DFT results

| crystal | method | remark | reaction threshold energy from thermochemistry at 0 K [eV] |
|---|---|---|---|
| gas-phase dissociative electron attachment e⁻ + AlH(SMe) → Al(SMe)⁻ + H | r²SCAN-D4//ωB97X-D3(BJ) | not checked against measurements | 1.48 |
| dissociative electron attachment to gas-phase Ti(SH)4 forming SH⁻ and Ti(SH)3 | PBE0-D3(BJ)//ωB97X-D3(BJ) | not checked against measurements | 0.83 |